DFT results

RPBE run on grain-boundary diffusion of Sb along the (10-11)[1-210] symmetric tilt boundary of hcp Ru (remark: the same calculation in r2SCAN missed its lab check) finished: ΔE for moving the solute from its most stable bulk Ru site to the segregation site (negative = downhill) = -0.29 eV
DFT (PBEsol) run on W diffusion along the coincidence interface of Ru(0001) with Ta-terminated WC-type TaN(0001), domain-matched at 16:13 surface unit cells, 13.9° twist, TaN carrying strains of 2.2% and 2.2% (remark: the same calculation in r2SCAN missed its lab check; an idealized interface; metastable, as the host can rebuild around the defect) finished: ΔE for moving the solute from its most stable bulk Ru site to the segregation site (negative = downhill) = -0.13 eV